We ran r2SCAN+D3(BJ)-ATM on InGa$_3$O$_6$ (R$\bar{3}$) and found that its mean atomic volume is 10.3 A^3/atom.